Simulation summary

| Formula | Symmetry | Case | Method | Result |
|---|---|---|---|---|
| rock salt HfN | - | Lu substituting for Hf, 1 out of 27 | optPBE-vdW | electronic DOS in a window of about ±0.4 eV centered on the Fermi energy 0.286 states/eV per atom |
| ScNb₂B₆ | P3̄1m | neutral missing Sc atom, calculated in a cell of 54 atoms | LDA | electronic DOS in a window of about ±0.4 eV centered on the Fermi energy 0.197 states/eV per atom |
| Nb₂V₃Fe | R3̄m | Os substituting for Fe, 1 out of 4 | PBEsol | electronic DOS in a window of about ±0.4 eV centered on the Fermi energy 1.009 states/eV per atom |
| Sc₆Ir₅Pt | Cmmm | neutral Sc-on-Ir antisite defect (site 1 of 3), calculated in a cell of 36 atoms | vdW-DF2 | electronic DOS in a window of about ±0.4 eV centered on the Fermi energy 0.541 states/eV per atom |
| Sc₅As₄Se | I4/m | neutral missing Sc atom (next to 4 As and 2 Se), calculated in a cell of 30 atoms | r2SCAN | electronic DOS in a window of about ±0.4 eV centered on the Fermi energy 0.138 states/eV per atom |
| V2Mo2Al3 | R-3m | neutral V vacancy, 28-atom cell | PBEsol | electronic DOS in a window of about ±0.4 eV centered on the Fermi energy 0.612 states/eV per atom |
| TiPdNiGa | F4̄3m | neutral missing Pd atom, calculated in a cell of 32 atoms | r2SCAN | electronic DOS in a window of about ±0.4 eV centered on the Fermi energy 0.738 states/eV per atom |
| Sc₂TeSe | P6̄m2 | neutral Se-on-Te antisite defect, calculated in a cell of 48 atoms | PBEsol | electronic DOS in a window of about ±0.4 eV centered on the Fermi energy 0.733 states/eV per atom |
| Hf₃Si₂ | P4/mbm | Fe substituting for Hf (6-fold site), 1 out of 18 | PBEsol | electronic DOS in a window of about ±0.4 eV centered on the Fermi energy 0.616 states/eV per atom; DOS spin polarization near E_F 0.06 %; total spin magnetic moment of the cell 1.441 μB; maximum site-projected spin moment 1.915 μB |
| Cu2ZnO4 | R3m | neutral O vacancy (site 1 of 4), 28-atom cell | r2SCAN | electronic DOS in a window of about ±0.4 eV centered on the Fermi energy 0.578 states/eV per atom |
| WMoGe4 | Cmmm | neutral W vacancy, 36-atom cell | r2SCAN+SOC | electronic DOS in a window of about ±0.4 eV centered on the Fermi energy 0.191 states/eV per atom |
| WCrCo2 | P4/mmm | - | HSE06 | electronic DOS in a window of about ±0.4 eV centered on the Fermi energy 0.437 states/eV per atom |